Calculated properties

4H-SiC in P63mc, B on C's site next to Ga on Si's site, 4H polytype, charge -1, spin 1/2, on the hexagonal site of Si and the quasi-cubic site of C, about Cs symmetry, nucleus: C with 3 Si at 1.85 Å and 1 Ga at 1.98 Å, 3.31 Å from the atom with the most spin | HSE06 | isotropic HFCC for ¹³C: 7.30 MHz | dipolar part of the ¹³C hyperfine interaction, (A∥ − A_iso)/2: 3.93 MHz | spin density integrated over the atom's Voronoi cell: 0.035 electrons | spin-up minus spin-down s occupation in the atom's PAW sphere: 0.002 electrons | Np↑ − Np↓ in the atom's PAW sphere: 0.019 electrons
C in No. 227, substitutional lithium dopant, charge -1, spin 1, about Cs symmetry, nucleus: C with 4 C at 1.53 to 1.55 Å, 2.38 Å from the atom with the most spin, mean of 2 alike | r2SCAN on HSE06 geometries (remark: in a test radical the isotropic part was over 25% off the all-electron value) | isotropic HFCC for ¹³C: 14.7 MHz | dipolar part of the ¹³C hyperfine interaction, (A∥ − A_iso)/2: 2.44 MHz